The reaction HfCl4 → HfCl3* + Cl* at a full inhibitor layer of butylphosphonic acid (bound by BuPO3H2 → PC4H10O3* + ½ H2; 5.9 per nm²) on clean molybdenum (110) surface (10 Pa gas pressure, 1.54 nm² cell) was studied in transition-state theory on r²SCAN+rVV10 (remark: not checked against measurements; a higher saddle may lie on the way; a product has no bond to the surface, and might desorb; an inhibitor lifts off the surface, over an unknown barrier; from a constrained structure, not a true saddle; includes a rearrangement of the surface; the inhibitors move aside, over an unknown barrier; the top may be a constrained point on the way into the layer; with estimated vibrations), where its base-10 logarithm of the reverse rate coefficient in s⁻¹ at 250 °C equals 1.0. Within transition-state theory on optB88-vdW//r²SCAN+rVV10, the reaction [C2H3O2]* + Hf(MeCp)2Me(OMe) → Me* + [C2H3O2]Hf(MeCp)2(OMe)* (Hf(MeCp)2Me(OMe) = methoxo(methyl)bis(methylcyclopentadienyl)hafnium) at a full inhibitor layer of acetic acid (bound by AcOH → C2H3O2* + ½ H2; 6.7 per nm²) on clean copper (111) surface (10 Pa gas pressure, 1.48 nm² cell) (remark: not checked against measurements; a higher saddle may lie on the way; a product has no bond to the surface, and might desorb; an unconfirmed saddle; with estimated vibrations) is found to have a base-10 logarithm of the reverse rate coefficient in s⁻¹ at 250 °C of -14.7. The reaction [C4H9O3P]H* + Hf(NEtMe)4 → [C4H9O3P]Hf(NEtMe)3* + HNEtMe (Hf(NEtMe)4 = tetrakis(ethylmethylamido)hafnium) at a full inhibitor layer of butylphosphonic acid (bound by BuPO3H2 + OH* → PC4H10O3* + H2O; 3.3 per nm²), less one molecule per cell, on a-HfO2 (6.7 OH/nm²) (10 Pa gas pressure, 1.19 nm² cell) was studied in transition-state theory on HSE06-D3(BJ)//r²SCAN+rVV10 (remark: not checked against measurements; an unconfirmed saddle; one patch of a glass that a learned potential made; other bonds change too; with estimated vibrations), where its base-10 logarithm of the reverse rate coefficient in s⁻¹ at 250 °C equals 9.2. The reaction O-H* + HfCl4 → O-HfCl3* + HCl on hydroxylated monoclinic ZrO2(-111) facet bearing 4.5 bridging OH groups per square nanometer (10 Pa gas pressure, 1.33 nm² cell) was studied in transition-state theory on r²SCAN+rVV10 (remark: this method missed its lab check on sticking probabilities; a higher saddle may lie on the way; an unconfirmed saddle; the saddle covers only part of the step; the saddle may be that of another motion; with estimated vibrations), where its base-10 logarithm of the reverse rate coefficient in s⁻¹ at 250 °C equals 11.2 and its log10 of the reaction probability per impingement at T = 250 °C equals 0.0. Within transition-state theory on optB88-vdW//r²SCAN+rVV10, the reaction O-H* + Ru(EtCp)2 → O-Ru(EtCp)* + EtCpH (Ru(EtCp)2 = bis(ethylcyclopentadienyl)ruthenium) at a full inhibitor layer of aniline (bound by aniline + OH* → C6H6N* + H2O; 3.9 per nm²), less one molecule per cell, on amorphous Ta2O5 with 4.7 OH per nm² (1.27 nm² cell, gas at 10 Pa) (remark: not checked against measurements; from a constrained structure, not a true saddle; one patch of a glass that a learned potential made; the slab has a lower form; with estimated vibrations) is found to have a base-10 logarithm of the reverse rate coefficient in s⁻¹ at 250 °C of 11.7. Within transition-state theory on rev-vdW-DF2//r²SCAN+rVV10, the reaction O-H* + MoOCl4 → O-MoOCl3* + HCl on Cu2O(100) with a bridging OH density of 5.6 nm⁻², as a model of the native oxide on Cu (10 Pa gas pressure, 1.43 nm² cell) (remark: this method missed its lab check on sticking probabilities; a spin crossing wasn't calculated; with estimated vibrations) is found to have a base-10 logarithm of the reverse rate coefficient in s⁻¹ at 250 °C of 11.7 and a log10 of the reaction probability per impingement at T = 250 °C of 0.0. The reaction C4H9S* → C4H8 + SH* at a full inhibitor layer of butanethiol (bound by BuSH → C4H9S* + ½ H2; 5.7 per nm²) on clean ruthenium (0001) surface (1.57 nm² surface unit cell) was studied in transition-state theory on r²SCAN+rVV10 (remark: this method missed its lab check on layers' densities and losses; a lower path may exist; the product isn't quite the equation's; with estimated vibrations), where its base-10 logarithm of the reverse rate coefficient in s⁻¹ at 250 °C equals 3.4. Within transition-state theory on r²SCAN+rVV10, the reaction [CH3O]* + Ru(dmbd)(CO)3 → [CH3O]Ru(dmbd)(CO)2* + CO (Ru(dmbd)(CO)3 = tricarbonyl(2,3-dimethylbutadiene)ruthenium) at a full inhibitor layer of trimethoxy(propyl)silane (bound by Si(nPr)(OMe)3 → SiC5H13O2* + CH3O*; 1.7 per nm²) on pristine TiN(100) (10 Pa gas pressure, 1.78 nm² cell) (remark: not checked against measurements; with estimated vibrations) is found to have a base-10 logarithm of the reverse rate coefficient in s⁻¹ at 250 °C of 5.0 and a log10 of the reaction probability per impingement at T = 250 °C of -24.6. The reaction SiH3(NSi2H6) → SiH2(NSi2H6)* + H* at a full inhibitor layer of aniline (bound by aniline → C6H6N* + ½ H2; 2.0 per nm²) on clean tungsten (110) surface (10 Pa gas pressure, 1.48 nm² cell) was studied in transition-state theory on rev-vdW-DF2//r²SCAN+rVV10 (remark: not checked against measurements; from a constrained structure, not a true saddle; other bonds change too; with estimated vibrations), where its base-10 logarithm of the reverse rate coefficient in s⁻¹ at 250 °C equals 11.4. The reaction MoOCl4 → MoOCl3* + Cl* on bare amorphous Al2O3 (1.11 nm² cell, gas at 10 Pa) was studied in transition-state theory on HSE06-D3(BJ)//r²SCAN+rVV10 (remark: r2SCAN+rVV10 missed its lab check on sticking probabilities; one patch of a glass that a learned potential made), where its base-10 logarithm of the reverse rate coefficient in s⁻¹ at 250 °C equals -6.5 and its log10 of the reaction probability per impingement at T = 250 °C equals 0.0. Within transition-state theory on optB88-vdW//r²SCAN+rVV10, the reaction MoCl5 → MoCl4* + Cl* at a full inhibitor layer of acetic acid (bound by AcOH → C2H3O2* + ½ H2; 6.8 per nm²) on clean cobalt (0001) surface (10 Pa gas pressure, 1.47 nm² cell) (remark: not checked against measurements; a product has no bond to the surface, and might desorb; each molecule is taken to wait as the bound ion; from a constrained structure, not a true saddle; the inhibitors move aside, over an unknown barrier; with estimated vibrations) is found to have a base-10 logarithm of the reverse rate coefficient in s⁻¹ at 400 °C of 5.6. The reaction Ru(tmm)(CO)3 → Ru(tmm)(CO)2* + CO (Ru(tmm)(CO)3 = tricarbonyl(trimethylenemethane)ruthenium) at a full inhibitor layer of methanesulfonic acid (bound by MeSO3H + OH* → CH3SO3* + H2O; 3.4 per nm²), less one molecule per cell, on amorphous SiO2 with 4.1 OH per nm² (1.45 nm² cell, gas at 10 Pa) was studied in transition-state theory on optB88-vdW//r²SCAN+rVV10 (remark: not checked against measurements; a product has no bond to the surface, and might desorb; one patch of a glass that a learned potential made; the slab has a lower form; with estimated vibrations), where its base-10 logarithm of the reverse rate coefficient in s⁻¹ at 250 °C equals 11.5, its kB T² d ln k_des/dT for the gaseous product at 250 °C equals 0.36 eV and its base-10 logarithm of the product desorption rate constant in s⁻¹ at 250 °C equals 11.6.